Simulation summary

compound, space group, case, method, remark, result
ZrIrIn5, P4/mmm, "neutral Zr-on-In antisite (12-fold site), 28-atom cell", vdW-DF-C09, -, density of states within about 0.4 eV of the Fermi level 0.475 states/eV per atom
In3BiTe, P21/m, -, PET-MAD-S 1.6 (machine-learned potential), doubtful: it relaxed to a cell whose proportions differ from the given one's by over 8%, volume 33.7 Å³/atom
intermetallic IrCuAl2, "Fm-3m, no. 225", -, r2SCAN+rVV10+SOC, -, density of states within about 0.4 eV of the Fermi level 0.357 states/eV per atom
intermetallic CaMg5ZnCu, "Imm2, no. 44", -, r²SCAN, -, formation energy -0.07 eV/atom
Sc4Ir2Au, R-3m, "Nb substituting for Sc (11-fold site), 1 in 16", LDA, -, density of states within about 0.4 eV of the Fermi level 0.630 states/eV per atom
In3Se2S2, C2/m, "(010) surface, 9.6 Å film", HSE06, -, work function 4.69 eV
BaNb2O6, Pbam, "Re substituting for Nb, 1 in 8", r2SCAN+rVV10, -, net spin moment of the cell 2 μB
gallium titanium oxide (Ga2Ti2O7), "P21/c, no. 14", "(010) surface, slab thickness = 14.7 Å", HSEsol, -, calculated band gap 4.83 eV
Rh5Pt2, I4/mmm, -, r2SCAN+SOC, doubtful: it includes the strain energy of another functional's geometry, formation energy -0.01 eV/atom
intermetallic TiAuAl, "F-43m, no. 216", -, PBEsol, -, shear modulus (Hill average) 58.28 GPa; Young's modulus (Hill average) 152.1 GPa; elastic constant C11 185.5 GPa; elastic constant C12 102.7 GPa; elastic constant C44 73.27 GPa; Poisson's ratio (Hill average) 0.305
NpO2F2, "R-3m, no. 166", "2D sheet, 3 layers thick", rVV10+SOC, -, ionization energy 7.50 eV
Ru5Pt2, Immm, "(010) surface, 3.8 Å film", r²SCAN, -, work function 5.08 eV
intermetallic CuZn2Al, "Pmmn, no. 59", "(100) surface, slab thickness = 4.3 Å", PBEsol, -, surface energy 0.99 J/m2
RuSbAs, "P21/c, no. 14", "(010) surface, slab thickness = 12.8 Å", HSEsol, -, ionization energy 5.29 eV
wurtzstannite Cu2ZnGeS4, -, "Cl_S (site 1 of 3), site fraction 1/16", PBEsol+D3, -, net spin moment of the cell 0.953 μB; largest spin moment on one atom 0.123 μB
molybdenum nitride (Mo2N3), "Cm, no. 8", "neutral N_i, simulation box of 30 atoms", PBEsol, -, net spin moment of the cell 0.934 μB; largest spin moment on one atom 0.190 μB